Simulation summary

We ran r²SCAN on palladium incorporated on the silicon sublattice in 4H-SiC (4H, Si(h) site, q = +2) and found that its Pd self-force constant along the softest principal axis is 16.0 eV/Å², its middle eigenvalue of the on-site force-constant matrix of Pd is 16.3 eV/Å² and its largest eigenvalue of the on-site force-constant matrix of Pd is 16.3 eV/Å².